Computed values

[r2SCAN on r2SCAN+rVV10 geometries] hydroxylated monoclinic ZrO2(-111), with 4.5 bridging OH per nm², C atom (bonded to 3 H and C; one of 2 alike) of intact adsorbed acetone, coverage 0.75 per nm² (remark: a bond of the surface opens): ground-state partial charge on C from Bader analysis = -0.03 e, Bader charge of C with the core hole (hole charge included) = -1.07 e, Bader electrons gained by the adsorbate upon core-hole creation (overestimates the charge transfer) = 0.20, spread of initial-state C 1s binding-energy shifts over like sites (maximum minus minimum) = 0.06 eV
[r2SCAN on r2SCAN+rVV10 geometries] adsorbate-free Rh (111) facet, C atom (in C8H13Pt; bonded to 3 H and C) of the adsorbed product of the step Pt(MeCp)Me3 → Pt(MeCp)Me2* + Me*, adsorbed at a surface density of 1.01 × 10¹⁴ per cm² (remark: the product may have lower forms): ground-state partial charge on C from Bader analysis = -0.03 e, Bader charge of C with the core hole (hole charge included) = -1.15 e, Bader electrons gained by the adsorbate upon core-hole creation (overestimates the charge transfer) = 0.69
[r2SCAN on r2SCAN+rVV10 geometries] hydroxylated anatase TiO2(001), with 4.7 terminal OH per nm², C atom (in C11H24N3Zr; bonded to H, 2 C and Zr; one of 5 alike) of reacted ZrCp(NMe2)3 (turned into C11H24N3Zr (with H from the slab, on O)), coverage 0.78 per nm² (remark: the real surface's full reconstruction is left out; other products may be lower): ground-state partial charge on C from Bader analysis = -0.10 e, Bader charge of C with the core hole (hole charge included) = -1.27 e, Bader electrons gained by the adsorbate upon core-hole creation (overestimates the charge transfer) = 0.08, spread of initial-state C 1s binding-energy shifts over like sites (maximum minus minimum) = 0.15 eV
[r²SCAN] 4H-SiC, fluorine-titanium pair (F(i)–Ti(Si)), 4H polytype, charge -1, on the Si site with 4 C at 1.89 to 1.90 Å, atom: C with 3 Si at 1.83 to 1.89 Å, 1 Ti at 2.06 Å and 1 F at 2.33 Å, 2.1 Å from the defect: ground-state q_Bader(C) = -2.46 e, Δq_Bader(C) relative to the pristine bulk = 0.27 e
[r2SCAN on r2SCAN+rVV10 geometries] hydroxylated α-Al2O3(0001), with 15.3 bridging OH per nm², C atom (bonded to 3 H and N; one of 2 alike) of intact adsorbed AlH3(NEtMe2), coverage 0.73 per nm²: ground-state partial charge on C from Bader analysis = 0.29 e, Bader charge of C with the core hole (hole charge included) = -0.79 e, Bader electrons gained by the adsorbate upon core-hole creation (overestimates the charge transfer) = 0.08
[r2SCAN on r2SCAN+rVV10 geometries] silanol-terminated SiO2 (α-cristobalite, (101) face) with 4.9 single ≡Si–OH sites per nm², C atom (in C12H14Y; bonded to H, 2 C and Y; one of 8 alike) of the adsorbed product of the step O-H* + Y(MeCp)3 → O-Y(MeCp)2* + MeCpH, adsorbed at a surface density of 0.61 × 10¹⁴ per cm² (remark: the product may have lower forms): ground-state partial charge on C from Bader analysis = -0.20 e, Bader charge of C with the core hole (hole charge included) = -1.30 e, Bader electrons gained by the adsorbate upon core-hole creation (overestimates the charge transfer) = 0.08, spread of initial-state C 1s binding-energy shifts over like sites (maximum minus minimum) = 0.16 eV
[r2SCAN on r2SCAN+rVV10 geometries] adsorbate-free Cu (111) facet, C atom (bonded to O and 2 Co; one of 2 alike) of intact adsorbed Co2(CO)8, adsorbed at a surface density of 1.14 × 10¹⁴ per cm² (remark: at best metastable, as a reacted form is lower): ground-state partial charge on C from Bader analysis = 0.82 e, Bader charge of C with the core hole (hole charge included) = 0.14 e, Bader electrons gained by the adsorbate upon core-hole creation (overestimates the charge transfer) = 0.96
[r2SCAN on r2SCAN+rVV10 geometries] OH-terminated m-HfO2(-111) (terminal OH: 2.3 nm⁻², bridging OH: 2.3 nm⁻²), C atom (bonded to 3 H and Al, and to Hf of the surface) of intact adsorbed AlHMe2, adsorbed at a surface density of 0.76 × 10¹⁴ per cm² (remark: a bond of the surface opens): ground-state partial charge on C from Bader analysis = -0.71 e, Bader charge of C with the core hole (hole charge included) = -1.37 e, Bader electrons gained by the adsorbate upon core-hole creation (overestimates the charge transfer) = 0.19